Computed values

rhombohedral IrRbSe₂ (space group R3̄m)
functional: PBEsol
elastic Debye temperature: 245.7 K

rhombohedral SnLa₂PbO₆ (space group R3)
functional: r²SCAN
elastic Debye temperature: 289.7 K

triclinic ScSrF₅ (space group P1̄)
functional: PBEsol
elastic Debye temperature: 374.8 K

triclinic VCdAgSO₃ (space group P1)
functional: r²SCAN
elastic Debye temperature: 181.5 K

hexagonal CuNaS (space group P6₃/mmc)
functional: LDA
elastic Debye temperature: 359.1 K

In4GaAsSb4 (space group Imm2)
functional: PBEsol
elastic Debye temperature: 209.5 K

tetragonal SnIn₂ZnP₄ (space group I4̄2m)
functional: PBEsol
elastic Debye temperature: 318.8 K

hexagonal TlY₂RbSe₄ (space group P6̄m2)
functional: PBEsol
elastic Debye temperature: 221.7 K

Al4NPAs2 (space group P-42m)
functional: LDA
elastic Debye temperature: 491.4 K

monoclinic Al₆Pt₅Ru (space group C2/m)
functional: MACE-MPA-0 (machine-learned potential)
elastic Debye temperature: 309.8 K

orthorhombic Al₂NiTi (space group Cmcm)
functional: PBEsol
elastic Debye temperature: 530.1 K

orthorhombic Al₃P₂As (space group C222)
functional: PET-OMAD-S (machine-learned potential)
elastic Debye temperature: 449.8 K